First-principles data

Q: What does r2SCAN+rVV10 give for Cr2Se2BrCl in Pmm2?
A: The EFG tensor eigenvalue Vzz for Br is -21.6 ×10²¹ V/m², the EFG asymmetry (Br) is 0.07, the abs(CQ) for Br is 161 MHz, the highest zero-field quadrupole resonance frequency of the Br nuclei is 80.8 MHz, the EFG tensor eigenvalue Vzz for Cl is -9.73 ×10²¹ V/m² and the EFG asymmetry (Cl) is 0.48.